* amorphous Al3O3N, reaction Al-O + H2O → Al-OH + H-O of one molecule with one Al-O bond, at one 1.72 Å bond picked as typical, with the attacked Al bonded to 3 O and 1 N, and the leaving O to 3 Al at angles of 109° and 144° to the bond: PBE0-D3(BJ) on r²SCAN+rVV10 geometries (remark: a learned potential made the glass) theoretical gap of the cell at Γ (before the molecule comes) 5.47 eV, theoretical gap of the cell at Γ (with the molecule beside it, before it reacts) 5.53 eV
* amorphous In-Zn mixed oxide with a molar In-to-Zn ratio of 1:5, Zn atom (bonded to 5 O; 2.42 Å from the defect) at interstitial H (charge +1; as a hydroxyl; nearest metals Zn at 2.4 Å, Zn at 2.4 Å, Zn at 2.6 Å, Zn at 2.7 Å and Zn at 2.7 Å): DFT (r2SCAN) (remark: not checked against measurements; a learned potential made the glass; without the cell's charged background, about 0.2 eV higher per unit of positive charge; with the core hole its sign may differ) initial-state Zn 1s binding-energy shift (relative to its element's mean in the defect-free film) -0.41 eV, initial-state Zn 1s binding-energy shift (relative to the same atom without the defect) 0.19 eV